Simulation summary

r²SCAN+rVV10 predicts that CH₄ on 1 ML H-capped Ge(110) (one H atop each top Ge) (undissociated, 0.74 molecules/nm²) has a shortest nonbonded distance from adsorbate C to surface Ge of 3.94 Å and a largest change in C-H bond length on adsorption of 0.001 Å. r²SCAN+rVV10 gives CH₄ on the unhydroxylated, clean rutile GeO₂(110) slab (undissociated, 0.93 molecules/nm²) a shortest nonbonded distance from adsorbate C to surface Ge of 3.12 Å and a largest change in C-H bond length on adsorption of 0.005 Å.